In at the (11-22)[1-100] symmetric tilt grain boundary in hcp Ru, substituting for Ru 2.3 Å from the boundary plane, one solute atom per 0.95 nm² by DFT-r2SCAN (remark: this method missed its lab check) -> segregation energy from a substitutional site in bulk Ru (negative if bound) -0.20 eV
In-Zn-O in the amorphous phase (In:Zn at. ratio 2:1), In atom (bonded to 6 O and 1 H; to 6 O without the defect; 2.06 Å from the defect) at an O vacancy with one H 2.7 Å away (charge -1; as H on metal; the missing O was bonded to 3 In and 1 Zn; the metals nearest to the vacant site are In at 1.5 Å, In at 2.1 Å, Zn at 2.2 Å, In at 2.4 Å and In at 3.7 Å) by DFT-r2SCAN (remark: not checked against measurements; a learned potential made the glass; it may ionize in a larger cell; metals trap two of the electrons, and in HSE06 such forms are almost never as stable as charge +1; without the cell's charged background, about 0.2 eV higher per unit of positive charge; with the core hole its sign may differ) -> initial-state In 1s binding-energy shift (relative to its element's mean in the defect-free film) 0.13 eV, initial-state In 1s binding-energy shift (relative to the same atom without the defect) -0.09 eV
rutile SnO2 (space group P42/mnm), Ga on Sn's site, charge +1, no free-carrier scattering, 1e20 defects/cm³ by r2SCAN + T-matrix and Boltzmann transport (remark: this method missed its lab check on dopants that give free carriers; the defect's scattering is probably a little low) -> lattice thermal conductivity at 300 K (perpendicular to c) 28.1 W/(m K), lattice thermal conductivity at 300 K (along c) 38.0 W/(m K)
clean Au(111), ordered monolayer of the phosphonic acid C18H39O3P (R-PO(OH)2 → RPO3* + H2, R = octadecyl), surface density 4.58 molecules per nm², 1 in each cell by optB88-vdW on rev-vdW-DF2 geometries (remark: this kind of calculation missed its lab check; such changes were mostly too negative; noisy by about 0.05 eV; without the herringbone reconstruction) -> change in work function on coating 0.03 eV
wurtzite GaN (space group P63mc), Mn on Ga's site next to Zn on Ga's site, charge 0, spin 3/2, about Cs symmetry, nucleus: N with 1 Mn at 1.81 Å, 2 Ga at 1.97 Å and 1 Zn at 2.13 Å, 1.81 Å from the atom with the most spin by r2SCAN on HSE06 geometries (remark: in a test radical the isotropic part was over 25% off the all-electron value) -> isotropic ¹⁴N hyperfine coupling a -2.82 MHz, axial ¹⁴N hyperfine coupling b (A∥ = a + 2b) -1.68 MHz
MFM capacitor at V = 0 (film: Pca21 HfO₂ (001), both electrodes: TiN (111) with Ti termination), 8 cation planes thick, rock-salt TiN strained to fit the film, abrupt single-domain model, polarization counted from cubic fluorite, with 1/2 O removed and 1/2 F added for each outermost cation at its top interface, polarized away from the top interface, planes counted from the interface that the polarization points away from by r2SCAN+rVV10 (remark: not checked against measurements) -> density of states at the Fermi level in cation plane 7 0.018 per eV per cation, density of states at the Fermi level in cation plane 8 0.30 per eV per cation
reaction Mo(cyclo[CCHCHCHCH])(Cp)* → Mo(Cp)* + cyclo[CCHCHCHCH]* on Si-terminated tetragonal MoSi2(112) by harmonic transition-state theory on r2SCAN+rVV10//rev-vdW-DF2 (remark: the same calculation in rev-vdW-DF2 missed its lab check on barriers; an adsorbate's ring lies on the surface, and has nearly left its metal) -> log10 of the forward rate constant in s⁻¹ (200 °C) 7.9, log10 of the forward rate constant in s⁻¹ (300 °C) 9.0, log10 of the forward rate constant in s⁻¹ (400 °C) 9.7
SiHI₂–H bond-breaking step SiH₂I₂* → SiHI₂* + H* on Si-terminated t-WSi₂(112) with 4.8 CH₃ nm⁻² preadsorbed, in-plane cell area 1.24 nm² by RPBE//rev-vdW-DF2 (remark: not checked against measurements; the surface itself rearranges; the layer rearranges into a higher form than its reference, and a lower one may exist) -> reaction energy (each species adsorbed separately) 1.22 eV
bare α-Al2O3(1-102), etch step *OH + *OH → *O + H2O(g) (H2O forming from OH and a neighbouring OH; once the site has reacted with 2 HCl), 1.22 nm² cell by rev-vdW-DF2//r2SCAN+rVV10 (remark: not checked against measurements; other bonds change too; the initial surface may have a lower form) -> reaction energy (to the separated products, at the best site found) 2.68 eV
vacancy-compensated Ga-doped rocksalt ZnO (Ga on 8.33% and vacancies on 4.17% of all cation sites), fully relaxed, single Zn₄₂Ga₄O₄₈ SQS by HSE06 on r2SCAN+rVV10 geometries (remark: the same calculation in r2SCAN+rVV10 missed its lab check) -> energy relative to the wurtzite phase 211.0 meV per formula unit
amorphous In-Ga oxide (In:Ga = 1:1), O atom (bonded to 1 In and 2 Ga; 3.93 Å from the defect) at interstitial H (charge -1; as a hydroxyl; nearest metals Ga at 2.3 Å, Ga at 2.5 Å, In at 2.6 Å, Ga at 2.6 Å and In at 2.9 Å) by DFT-r2SCAN (remark: such values missed their lab check; a learned potential made the glass; metals trap two of the electrons, and in HSE06 such forms are almost never as stable as charge +1; includes a lasting rearrangement of the glass) -> quadrupole coupling C_Q of ¹⁷O 5.56 MHz, field-gradient asymmetry η 0.12
Al₃Sc intermetallic (space group Pm-3m), tantalum atoms randomly occupying scandium lattice sites, 5.8 defects per 100 lattice sites, i.e. 23% of the Sc sublattice, static lattice, directionally averaged by LDA + Kubo-Greenwood on PBEsol geometries -> residual resistivity 24.4 μΩ cm, residual resistivity per defect concentration 4.2 μΩ cm per % of sites
m-HfO₂(-111) surface, modified from bare by replacing O with 2 F (10.7 nm⁻²), recoil ejection of HfF5 from the surface, HfF₅ incl. shared ligands, outward surface-normal kick, 2 Hf-F, 3 F-Hf surface bonds, Hf 1.89 Å below the top atom, 1.31 nm² cell, 0 K by r2SCAN+rVV10 on r2SCAN geometries (remark: not checked against measurements) -> frozen-atom removal energy (to take neutral HfF5 far away with every atom frozen) 14.41 eV
amorphous In-Ga-Zn oxide (In:Ga:Zn = 1:3:2), O atom (neighbours Ga at 1.93 Å (which has 4 O), Ga at 1.93 Å (4 O), Zn at 1.99 Å (4 O), Zn at 2.16 Å (4 O); 1.76 Å from the defect) at an O vacancy (charge +2; the missing O was bonded to 1 In, 1 Ga and 2 Zn; nearest metals Ga at 2.0 Å, Zn at 2.1 Å, Zn at 2.5 Å, In at 2.7 Å and Ga at 3.5 Å) by r2SCAN ΔSCF (remark: not checked against measurements; a learned potential made the glass; includes a lasting rearrangement of the glass; without the cell's charged background, about 0.2 eV higher per unit of positive charge) -> core-level O 1s binding-energy shift (relative to its element's mean in the defect-free film) 0.96 eV
an antiparallel bilayer of MgBr2 on HfSe2 with its upper layer shifted 5/12 of the cell's long diagonal from AbC CbA stacking, sites lettered from the bottom, anions in capitals, strained to a common lattice, AbC AcB is at 1/3 by r2SCAN+rVV10 (remark: not checked against measurements) -> energy relative to AbC AcB stacking 7.79 meV per unit cell, interlayer spacing between the facing atomic planes 3.314 Å, electrostatic potential step (vacuum above minus below) 104.2 mV
tetragonal Hf₀.₅Zr₀.₅O₂:Ga,P (P42/nmc, 3.12% Ga and 3.12% P relative to all cations), fully relaxed, single Hf₁₅Zr₁₅GaPO₆₄ SQS by DFT-HSE06 (remark: not checked against measurements; the tetragonal cell is distorted, and is tetragonal only on average) -> shortest edge of the pseudocubic cell 5.062 Å, middle edge of the pseudocubic cell 5.074 Å, longest edge of the pseudocubic cell 5.197 Å
clean Cu(100), Cl atom (in ClH2Si; bonded to Si, and to Cu of the surface) of reacted SiH2Cl2 (split into ClH2Si (on Cu) and Cl (on Cu)), surface concentration Γ = 0.99 nm⁻² by PBEsol ΔSCF on r2SCAN+rVV10 geometries (remark: not checked against measurements; other products may be lower) -> core-level Cl 2p3/2 binding-energy shift (relative to Cl bonded to Si in gaseous SiH2Cl2, after adding the adsorbate-free surface's work function) -2.57 eV
polar Pca2_1 HfO₂(111) slab between the (0001) faces of two ruthenium electrodes shorted together, 6 cation planes thick, hcp Ru strained to fit the film, abrupt single-domain model, polarization counted from cubic fluorite, with 1/2 O removed and 1/2 F added for each outermost cation at its top interface by TASK on r2SCAN+rVV10 geometries (remark: not checked against measurements) -> difference between the polarities in the two interfaces' mean electron barrier (polarized up minus down) 0.04 eV
OsAl intermetallic (space group Pm-3m), substitutional Zn on the Al site by DFT-r2SCAN -> Bader charge of Zn 0.43 e, magnetic moment of Zn 0 μB, relaxation volume 0.0 Å³, shortest Zn-Os distance 2.59 Å, shortest Zn-Al distance 3.00 Å
silicon-rich a-SiN:H ([H] = 13 at.%, cell composition Si₅₂N₅₆H₁₆), reaction Si-Si + HCl → Si-Cl + H-Si of one molecule with one Si-Si bond, reacting bond 2.43 Å long, chosen for a low transition-state energy, attacked atom Si bonded to 3 N and 1 Si, leaving atom Si bonded to 1 H, 2 N and 1 Si, angles 106°, 110° and 117° to the bond by r2SCAN on r2SCAN+rVV10 geometries (remark: the same calculation in r2SCAN+rVV10 missed its lab check on reaction energies; the glass is a bond-switching model; other bonds change too; the attacked bond doesn't fully break) -> reaction energy (from the free gas and the empty glass, negative if favourable) 0.50 eV
Ge–Ge bond scission in Ge(OH)₃-GeH₃ (Ge cluster model) by aqueous OH⁻ in the presence of N(CH₃)₄⁺, 1 M pre-complexed etchant, +3 explicit H2O, associative route by LC-ωPBE-D3(BJ)/SMD//B3LYP-D4 (remark: this method missed its lab check; the change with temperature is unreliable; ωB97M-V's barriers for Ge and SiGe are far above those from measured etch rates) -> log10 of the Eyring rate per bond in s⁻¹ (80 °C, 1 mol/L of preassociated etchant) -0.4
the aqueous cleavage of the Si-O bond of SiF3-OSi(OH)3 (a cluster model of SiO2) by HF, 1 further explicit water, etchant at 1 mol/L, associative path by LC-ωPBE-D3(BJ)/SMD//B3LYP-D4 (remark: this method missed its lab check; no saddle was found, so a constrained structure stands in for it) -> Gibbs energy of the third transition state relative to the separated reactants (Si-O breaks, 25 °C) 43.5 kJ/mol
amorphous In-Ga-Zn-O (In:Ga:Zn = 2:1:1), O atom (bonded to 4 In; 3.28 Å from the defect) at interstitial H (charge -1; as a hydroxyl; nearest metals In at 2.4 Å, Ga at 2.5 Å, In at 2.8 Å, In at 2.8 Å and In at 3.2 Å) by LAK on r2SCAN geometries (remark: such values missed their lab check; a learned potential made the glass; it may ionize in a larger cell; metals trap two of the electrons, and in HSE06 such forms are almost never as stable as charge +1; includes a lasting rearrangement of the glass) -> quadrupole coupling C_Q of ¹⁷O -2.82 MHz
SiGe (F-43m) with a substitutional zinc concentration of 1.5×10²¹ cm⁻³ (6.25% of the silicon sublattice), non-SOC calculation, ordered alloy host at its undoped r2SCAN lattice constants, periodic neutral impurity array by HSE06 on r2SCAN geometries (remark: this method missed its lab check) -> calculated change in the band gap (undoped host with as many holes in jellium) 0.004 eV, optical effective mass (undoped host with as many holes in jellium) 0.387 m_e, unscreened plasma energy (undoped host with as many holes in jellium) 3.23 eV